Simulation summary

CuGdO2 [R-3m], (11-20) surface plane, 7.2 Å slab / HISS / net magnetic moment: 1.8 μB per atom